Calculated properties

We ran HSE06+rVV10 on r2SCAN+rVV10 geometries on Cd single atom + V_Se(top) + V_Se(bottom), nearest pair, in free-standing 1T-HfSe2 monolayer (adsorption geometry, 46-atom sheet under periodic boundary conditions) (remark: the spin state depends on the k-mesh) and found that its highest filled level relative to the vacuum (on the atom's side) is -4.77 eV and its lowest empty level relative to the vacuum (on the atom's side) is -4.43 eV.
We ran DD-r2SCAN on a C interstitial in monoclinic ZrO2 (spin magnetic moments of 0 and 1 μB in charge states 0 and -1, respectively, metastable in charge state 0) (remark: one charge is never the lowest (negative U); a lower electronic state was found; the host also self-traps holes; from an extrapolated curve; such barriers missed their lab check, and real ones can be far lower) and found that its classical capture barrier from the configuration-coordinate curves (hole capture at charge -1) is 1.49 eV.
We ran a mean-field microkinetic model on rev-vdW-DF2 (worse than guessing on published processes) on thermal ALD of Ru on Ru(10-15) from Ru(PhEt)(chd), then N2H4 (doses: 10 Pa for 2 s then 100 Pa for 10 s, with 5 s purges, PhEt: ethylbenzene, chd: 1,3-cyclohexadiene) (remark: this model missed its lab check; every site acts as a step edge in the model; the precursor already loosens a ligand as it lands; the model has no sink for the precursor's carbon, so any that stays limits growth; by-products leave only because the model's crowding weakens their binding; self-limited growth, with solid C favoured; growth that counts as self-limited may still rise with the dose) and found that its net Ru growth per cycle (200 °C) is 3.9 atoms/nm², its net Ru growth per cycle (300 °C) is 2.6 atoms/nm² and its net Ru growth per cycle (400 °C) is 13 atoms/nm².
When the reaction Si-N + HBr → Si-Br + H-N of one molecule with one Si-N bond in amorphous SiOCN with 11% H (modelled as Si40O40N18C10H14) (at one 1.74 Å bond picked as typical, with the attacked Si bonded to 3 O and 1 N, and the leaving N to 1 H and 2 Si at angles of 107° and 139° to the bond) is calculated with transition-state theory on r2SCAN+rVV10 (remark: not checked against measurements; the glass is a bond-switching model; the attacked bond doesn't fully break; no tunnelling or back reaction), the log10 of the prefactor in s⁻¹ (including the zero-point term, 25 °C) is 12.6, the log10 of the rate constant in s⁻¹ (once the molecule is beside the bond, 400 °C) is -4.6, the log10 of the rate per bond in s⁻¹ (in equilibrium with the gas at 1 bar, 400 °C) is -8.5, the log10 of the prefactor in s⁻¹ (including the zero-point term, 400 °C) is 12.2, the log10 of the rate constant in s⁻¹ (once the molecule is beside the bond, 900 °C) is 2.5 and the log10 of the rate per bond in s⁻¹ (in equilibrium with the gas at 1 bar, 900 °C) is -2.7.